Calculated properties

LaCuPF in P4/nmm by r²SCAN → solar absorptance at zero transmittance 64 %, daylight transmission at 10 nm thickness 35 %, hyperbolic window width 0.00 eV, mean imaginary part of the interband dielectric function from 800 to 2500 nm 3.8
Ag3(NO3)2(N3) in Cmc2_1 by r2SCAN shifted to the HSE06 gap → n (E ∥ a, λ = 589 nm) 1.95, n (E ∥ b, λ = 589 nm) 1.72, index of refraction for c-polarized light (589 nm) 2.36